Compound; Symmetry; Case; Functional; Result
RbKSe3; Cm, #8; -; PBEsol; electron effective mass 0.52 m₀
AlGaN2; P3m1, #156; neutral gallium monovacancy (V(Ga)), 36-atom supercell; PBE; "mean outward NN displacement Δr around the defect 0.177 angstrom; largest displacement of a host atom 0.196 angstrom"